r2SCAN+SOC predicts that the (11-20) YHfP2 surface [R-3m] (slab thickness = 7.6 Å) has a WF of 3.7 eV.

HSE06 predicts that the (010) surface of AlBN2 [Pc] (11.3 Å film) has an E_surf of 2.3 J m-2.

r2SCAN+D4 gives a neutral In vacancy (site 2 of 2) in Ag15In4Sb [P4/mmm] (40-atom cell) a density of states N(E) averaged over approximately EF ± 0.4 eV of 0.280 states/eV per atom.

HSE06 predicts that a tellurium substitutional on chlorine (Te_Cl) in Sr2CuO2Cl2 [I4/mmm] (1 of 10 replaced) (remark: doubtful) has a density of states N(E) averaged over approximately EF ± 0.4 eV of 0.140 states/eV per atom.

PET-OMat-S (machine-learned potential) gives Sr4TiCoO8 [Cmmm] a cell volume per atom of 13 Å^3/atom.

r²SCAN predicts that a neutral silicon monovacancy (V_Si) (site 3 of 8) in Sn3Si8C3 [Cm] (42-atom supercell, referenced to the pure elements) has an E_form of 0.5 eV.

LDA predicts that the (010) GaAl4PAs4 surface [Cm] (slab thickness = 8.0 Å) has an EA of 4.4 eV.

r2SCAN+SOC predicts that the (100) V5Mo7 surface [C2/m] (slab thickness = 6.5 Å) has a theoretical band gap Eg of 0.0 eV.